Calculations on LaPt2GaAl (P4/nmm) with r2SCAN yield a nearest neighbours (Pt–Al) of 2.47 Å, a nearest neighbours (Pt–Ga) of 2.58 Å and a nearest neighbours (La–Ga) of 3.32 Å. Calculations on Ca$_2$Mg$_3$In$_5$ (Ibam, #72) with r2SCAN yield a nearest neighbours (Mg–In) of 2.75 Å and a nearest neighbours (Ca–In) of 3.43 Å. Calculations on Mg2MnI6 (P-31m) with r²SCAN+U+rVV10 yield a nearest neighbours (Mg–I) of 2.92 Å and a nearest neighbours (Mn–I) of 2.92 Å. With r2SCAN, we obtain for Ta$_2$RuB$_2$ (P4/mbm, #127) a nearest neighbours (B–B) of 1.89 Å, a nearest neighbours (Ru–B) of 2.34 Å and a nearest neighbours (Ta–B) of 2.44 Å. Calculations on La2Ni15Au2 (R-3m) with r2SCAN yield a nearest neighbours (Ni–Ni) of 2.41 Å, a nearest neighbours (Ni–Au) of 2.56 Å and a nearest neighbours (La–Au) of 2.96 Å. With r2SCAN, we obtain for ordered FeGe$_{0.5}$Si$_{0.5}$ (P4/mmm, #123) a nearest neighbours (Fe–Si) of 2.39 Å and a nearest neighbours (Fe–Ge) of 2.45 Å. Calculations on Ni$_2$MnSbO$_6$ (P1, #1) with r²SCAN+U yield a nearest neighbours (Mn–O) of 1.91 Å, a nearest neighbours (Sb–O) of 1.93 Å and a nearest neighbours (Ni–O) of 2.00 Å. Calculations on LiAuSe (Fddd, #70) with r2SCAN yield a nearest neighbours (Au–Se) of 2.43 Å and a nearest neighbours (Li–Se) of 2.63 Å. Calculations on Ti4Bi2N (I4/mmm) with r2SCAN yield a nearest neighbours (Ti–N) of 1.98 Å and a nearest neighbours (Ti–Bi) of 3.01 Å. Calculations on Sr$_2$PdSi$_3$ (P6/mmm, #191) with r2SCAN yield a nearest neighbours (Si–Si) of 2.39 Å, a nearest neighbours (Pd–Si) of 2.43 Å, a nearest neighbours (Sr–Si) of 3.31 Å and a nearest neighbours (Sr–Pd) of 3.32 Å. Calculations on barium zirconium selenide (Pm$\bar{3}$m, #221) with r²SCAN+rVV10 yield a nearest neighbours (Zr–Se) of 2.62 Å and a nearest neighbours (Ba–Se) of 3.70 Å. With r2SCAN, we obtain for TiTaGaC (P6$_3$mc, #186) a nearest neighbours (Ti–C) of 2.11 Å, a nearest neighbours (Ta–C) of 2.18 Å and a nearest neighbours (Ti–Ga) of 2.79 Å.